Simulation summary

rev-vdW-DF2 gives a sheet of PtSnMoSe6 (R3) (2 layers) (remark: doubtful: the cells may differ in a second way, such as a distortion that only some of them made, so their differences needn't come from the stated change) an average spacing between adjacent layers of 5.624 Å.
MACE-MPA-0 (machine-learned potential) gives the (10-10) surface of wurtzite HgTe (P63mc) (15.9 Å film) a surface energy per unit area of 0.1 J/m2.